the Ni(100) surface carrying 4.2 adsorbed sulfur atoms per nm², with no termination before adsorption (0.96 nm² surface cell) was studied in r2SCAN+rVV10 (remark: from a provisional projection), where its arithmetic mean of the S-Ni ICOHP over added S atoms bonded to 4 Ni equals -2.43 eV and its average S–Ni ICOBI of added S atoms coordinated to 4 Ni equals 0.37.